MoSiGe (P3₂12), (11-20) in-plane biaxial strain of +1.5%; WC; theoretical band gap 0.00 eV
ordered Mg₀.₄Cd₀.₂Zn₀.₄S (I-4m2); PBEsol; lowest zone-centre optic mode frequency (negative when imaginary) 46.24 1/cm
NbMoSe4 (P-3m1), +1.5% uniaxial strain along [11-20], other dimensions held; TM; theoretical band gap 0.00 eV
TaRb₂FrTe₄ (P-42c), ordering with P222 symmetry, 33% of pairs unlike; r2SCAN+rVV10 (remark: doubtful: it includes the strain energy of another functional's geometry); ΔH_f -0.93 eV atom⁻¹
MnFeCoNi9 (P4mm); PBEsol; net spin moment 1.12 Bohr magnetons per atom
ZnCu₂GeTe₃Se (Amm2), ordering with Cm symmetry, 42% of pairs unlike; BEEF-vdW (remark: doubtful: it includes the strain energy of another functional's geometry); total energy minus that of the Cm configuration in which 50% of pairs are unlike 6.728 meV/atom
Cu₂ZnBaP₂ (P-3m1); HSE06 (remark: doubtful); theoretical smallest direct gap 0.642 eV
In₄NP₂As (Pmm2); mBEEF; theoretical band gap 0.00 eV
AlIn₂P₃ (Imm2), using the In₂AlAs₃ cell parameters; r²SCAN (remark: without LO-TO splitting); highest-frequency Γ mode without LO–TO splitting 361 1/cm
AgLiTl₂Br₂Cl₂ (Pmm2); HSE06; strong-absorption onset (α = 10 μm⁻¹) 4.053 eV; reflectance (589 nm) 14.23 %; refractive index n (λ = 589 nm) 2.211; k (589 nm) 0.000; refractive index n (λ = 193 nm) 2.302; k (193 nm) 1.454
FePt9Cu2 (P4/mmm); EAM (force field); compression modulus 267 GPa
Bi₂FeO₆ (Pnnm), under 5 GPa pressure; PBEsol+DMFT; maximum dynamically screened moment of a d shell in the paramagnetic state 2.496 Bohr magnetons; highest instantaneous on-site magnetic moment of the d electrons 2.844 Bohr magnetons